Calculated properties

| Crystal | Functional | Remark | Adsorption energy of the adatom attached to the step from the lower terrace, free-atom reference (negative = bound) [eV] |
|---|---|---|---|
| single Fe atom adsorbed at a close-packed step of Ni(100) | r2SCAN+rVV10 | this method missed its lab check on metal adatoms | -4.903 |
| a single Au adatom at an A step (with a square microfacet) of Hf(0001) | RPBE | the same calculation in r2SCAN+rVV10 missed its lab check on metal adatoms; the slab's magnetism may be an artefact | -4.172 |
| adsorbed Mg monomer at a type-B step (triangular microfacet) on Zn(0001) | r2SCAN+rVV10 | this method missed its lab check on metal adatoms | -1.750 |
| adsorbed Ti monomer at a type-B step (triangular microfacet) on Os(0001) | RPBE | the same calculation in r2SCAN+rVV10 missed its lab check on metal adatoms | -6.072 |